With HSE, we obtain for Ta substituting for Ti in Ti2MoBi [P4/mmm] (1 in 16) a density of states within about 0.4 eV of the Fermi level of 0.479 states/eV per atom.
With GGA-PBEsol, we obtain for Nb$_{2}$Rh$_{9}$Zn [P4/mmm, no. 123] a density of states within about 0.4 eV of the Fermi level of 0.859 states/eV per atom.
Calculations on the point defect Va$_{S}^{×}$ (next to 1 Hf and 2 V) in a sheet of Hf$_{2}$VS$_{4}$Te$_{2}$ (27-atom cell) with GGA-PBEsol yield a density of states within about 0.4 eV of the Fermi level of 0.449 states/eV per atom, a spin polarisation near the Fermi level of 15.14 %, a net spin moment of the cell of 5.096 μB and a largest spin moment on one atom of 1.322 μB.
With GGA-PBEsol, we obtain for In substituting for Al in ZrNbAlC [P63mc] (1 in 8) a density of states within about 0.4 eV of the Fermi level of 0.352 states/eV per atom.
With r2SCAN+D3(BJ), we obtain for Y$_{3}$Ga$_{2}$Sn$_{2}$ [C2/m, no. 12] a density of states within about 0.4 eV of the Fermi level of 0.544 states/eV per atom.
Calculations on Cr substituting for Fe (next to 4 Co, 4 Fe and 4 Pd) in Fe5Co2Pd2Ni [P4/mmm] (10% Cr) with GGA-PBEsol (remark: doubtful) yield a density of states within about 0.4 eV of the Fermi level of 0.917 states/eV per atom, a spin polarisation near the Fermi level of -48.55 %, a net spin moment of the cell of 29.56 μB and a largest spin moment on one atom of 2.797 μB.
Calculations on the point defect v$_{N}^{×}$ (site 2 of 4) in ZrTi$_{4}$NbN$_{6}$ [P2/m, no. 10] (24-atom cell) with vdW-DF-cx yield a density of states within about 0.4 eV of the Fermi level of 0.452 states/eV per atom.
Calculations on the point defect Bi$_{Te}$ (site 6 of 7) in ordered Zr$_{0.75}$Ti$_{0.25}$Se$_{0.25}$Te$_{1.75}$ [P3m1, no. 156] (1 in 21) with r2SCAN+D3(BJ) yield a density of states within about 0.4 eV of the Fermi level of 0.415 states/eV per atom.
With HSE, we obtain for the point defect Sn$_{Zn}$ in Ca$_{5}$Zn$_{2}$Al [Fmmm, no. 69] (1 in 8) a density of states within about 0.4 eV of the Fermi level of 0.606 states/eV per atom.
With DFT-LDA, we obtain for Ta4MoRuC2N4 [Cm] a density of states within about 0.4 eV of the Fermi level of 0.432 states/eV per atom.
Calculations on LaIrO4 [P21/c] with BEEF-vdW yield a density of states within about 0.4 eV of the Fermi level of 0.673 states/eV per atom.
With optB86b-vdW, we obtain for the point defect v$_{Ag}^{×}$ (site 2 of 3) in Ag$_{5}$Al [P4/mmm, no. 123] (24-atom cell) a density of states within about 0.4 eV of the Fermi level of 0.304 states/eV per atom.
Calculations on a neutral Ti vacancy in Ba3Ti2MoO9 [P-3m1] (30-atom cell) with GGA-PBEsol yield a density of states within about 0.4 eV of the Fermi level of 0.002 states/eV per atom.
Calculations on the point defect v$_{Ti}^{×}$ in HfTi$_{4}$N$_{4}$ [I4/m, no. 87] (36-atom cell) with GGA-PBEsol yield a density of states within about 0.4 eV of the Fermi level of 0.404 states/eV per atom.
Calculations on Cu substituting for Pt in fluorite-type PtSn2 [Fm-3m] (12.5% Cu) with HSE yield a density of states within about 0.4 eV of the Fermi level of 0.277 states/eV per atom.
With r²SCAN, we obtain for YScZn$_{6}$ [P4/mmm, no. 123] a density of states within about 0.4 eV of the Fermi level of 0.281 states/eV per atom.
With r2SCAN+SOC, we obtain for Mg2Ir5ZnB2 [P4/mbm] (remark: doubtful) a density of states within about 0.4 eV of the Fermi level of 0.388 states/eV per atom.
With MS-PBEl, we obtain for a neutral Pd vacancy in Pd2ZnIn [Fm-3m] (32-atom cell) a density of states within about 0.4 eV of the Fermi level of 0.326 states/eV per atom.
Calculations on Zr$_{2}$TaRh [P4/mmm, no. 123] with HSE yield a density of states within about 0.4 eV of the Fermi level of 0.665 states/eV per atom.
Calculations on the point defect W$_{Pd}$ in Pd$_{2}$B [Pnnm, no. 58] (1 in 16) with GGA-PBEsol yield a density of states within about 0.4 eV of the Fermi level of 0.346 states/eV per atom.
With vdW-DF-cx, we obtain for the point defect Sb$_{Si}$ (4-fold site) in Ca$_{2}$CuZn$_{4}$Si$_{3}$ [C222, no. 21] (1 in 9) a density of states within about 0.4 eV of the Fermi level of 0.260 states/eV per atom.
Calculations on the point defect Cu$_{Mg}$ in MgZrSb$_{2}$ [P$\bar{3}$m1, no. 164] (1 in 9) with DFT-LDA yield a density of states within about 0.4 eV of the Fermi level of 0.351 states/eV per atom.
Calculations on the point defect Sb$_{Mo}$ (site 1 of 3) in Mo$_{3}$SnS$_{7}$Te [P3m1, no. 156] (16.7% Sb) with DFT-LDA yield a density of states within about 0.4 eV of the Fermi level of 0.160 states/eV per atom.
Calculations on the point defect Cl$_{N}$ in Zr$_{8}$C$_{5}$N$_{3}$ [R$\bar{3}$m, no. 166] (1 in 6) with r²SCAN yield a density of states within about 0.4 eV of the Fermi level of 0.259 states/eV per atom.